| Compound | Symmetry | Theory | Real part of the dielectric function at 633 nm | ε″(633 nm) |
|---|---|---|---|---|
| tetragonal Ca2LaBi5 | I4/mmm, No. 139 | r2SCAN+rVV10 | -4.7 | 16 |
| Ce2Ni3BeSi4 | P-4m2 | r²SCAN | 0.05 | 16 |
| Ca2ZrPt7P3 | I-4m2 | r²SCAN | 1.7 | 20 |
| trigonal LaMgPd2Zn2 | P-3m1, No. 164 | r²SCAN | -9.2 | 11 |